{"formula": "monoclinic HfZrV2Se8", "sg": "P2/m", "case": "at 1 GPa", "xc": "HSE06+D3(BJ)", "magnetic moment [Bohr magnetons per atom]": 0.19}